{"compound": "tetragonal CoIr2V", "space_group": "P4/mmm, No. 123", "system": "recoil-free γ-ray resonance absorption by iridium-193", "method": "r2SCAN", "δ(Ir) relative to metallic Ir [mm/s]": 1.13}
{"compound": "tetragonal Fe4Ir", "space_group": "I4/m, No. 87", "system": "recoil-free γ-ray resonance absorption by iridium-193", "method": "r2SCAN", "δ(Ir) relative to metallic Ir [mm/s]": 0.61}
{"compound": "cubic CoFeIrZn", "space_group": "F-43m, No. 216", "system": "recoil-free γ-ray resonance absorption by iridium-193", "method": "r2SCAN", "δ(Ir) relative to metallic Ir [mm/s]": 0.07, "electric quadrupole splitting at the iridium nucleus [mm/s]": 0.00}
{"compound": "ZrNi2Ir", "space_group": "Pmmn", "system": "193Ir Mössbauer spectrum", "method": "r2SCAN", "δ(Ir) relative to metallic Ir [mm/s]": 1.35}
{"compound": "NiIr2Zn8", "space_group": "Immm", "system": "193Ir Mössbauer spectrum", "method": "r2SCAN", "δ(Ir) relative to metallic Ir [mm/s]": 0.02}
{"compound": "cubic Br6Cs2IrRb", "space_group": "Fm-3m, No. 225", "system": "recoil-free γ-ray resonance absorption by iridium-193", "method": "r²SCAN+rVV10", "δ(Ir) relative to metallic Ir [mm/s]": -1.98, "electric quadrupole splitting at the iridium nucleus [mm/s]": 0.00}
{"compound": "orthorhombic IrPtZr2", "space_group": "Amm2, No. 38", "system": "recoil-free γ-ray resonance absorption by iridium-193", "method": "r2SCAN", "δ(Ir) relative to metallic Ir [mm/s]": 1.86}
{"compound": "cubic IrSbV6", "space_group": "Pm-3, No. 200", "system": "recoil-free γ-ray resonance absorption by iridium-193", "method": "r2SCAN", "δ(Ir) relative to metallic Ir [mm/s]": 2.13, "electric quadrupole splitting at the iridium nucleus [mm/s]": 0.00}
{"compound": "Ir2ZrAl", "space_group": "I4/mmm", "system": "193Ir Mössbauer spectrum", "method": "r2SCAN", "δ(Ir) relative to metallic Ir [mm/s]": 0.29}
{"compound": "orthorhombic IrMn3V4", "space_group": "Pmmm, No. 47", "system": "recoil-free γ-ray resonance absorption by iridium-193", "method": "r2SCAN", "δ(Ir) relative to metallic Ir [mm/s]": 1.81}
{"compound": "orthorhombic IrRhTi6", "space_group": "Cmmm, No. 65", "system": "recoil-free γ-ray resonance absorption by iridium-193", "method": "r2SCAN", "δ(Ir) relative to metallic Ir [mm/s]": 1.59}
{"compound": "tetragonal Ir4Rh5Ta4", "space_group": "I4/m, No. 87", "system": "recoil-free γ-ray resonance absorption by iridium-193", "method": "r2SCAN", "δ(Ir) relative to metallic Ir [mm/s]": 0.56}